{"formula": "wurtzite BeO", "sg": "P63mc", "case": "at 6 GPa", "xc": "PBEsol", "electron effective mass [m_e]": 0.61}